crystal & case & functional & remark & mean energy of the second-lowest Zr d level in the conduction band relative to the VBM [eV] & bottom of the second Zr d level from the bottom in the conduction band, referenced to the valence band maximum [eV] & top of the next-to-lowest Zr d band inside the conduction band, referenced to the VBM [eV] & fractional occupation of the second-lowest Zr d level in the CB [%] & share on Zr of the second-lowest Zr d level in the conduction band [%] \\
\hline
GaN (P63mc) with Zr on 1.39% of the Ga sites (6.1×10²⁰ cm⁻³) & periodic array of neutral dopants, at the undoped r2SCAN lattice, no spin-orbit coupling & TASK on r2SCAN geometries & not checked against measurements & 5.24 & 5.00 & 5.47 & 0.0 & 35 \\